Within r2SCAN, Au2PtSnO4 (P-3m1) is found to have a density of states N(E) averaged over approximately E_F ± 0.2 eV of 0.314 states/eV per atom. europium disilicide (P4₁32) was studied in rSCAN (remark: doubtful: it includes the strain energy of another functional's geometry), where its enthalpy of formation equals -0.48 eV atom⁻¹. Within PET-OMAD-S (machine-learned potential), Ca2ZnO2Cl2 (I4/mmm) is found to have an atomic volume of 16.0 Å3/atom. Within r2SCAN, Cd2Zn4S3Te3 (Cm) (+2% biaxial strain in the (001) plane) is found to have an effective mass of electrons of 0.14 m_0.